First-principles data

trigonal HfSi$_3$O$_8$ (space group P3) was studied in PBEsol, where its energy of formation equals -3.0 eV per atom.
tetragonal CoCu$_2$Sn (space group P4/mmm) was studied in revTPSS, where its density of states within about 0.2 eV of the Fermi level equals 0.621 states/eV per atom, its mean Fermi velocity equals 3.902 10⁵ m/s, its spin polarisation near the Fermi level equals 5.82 % and its largest spin moment on one atom equals 0.493 μB.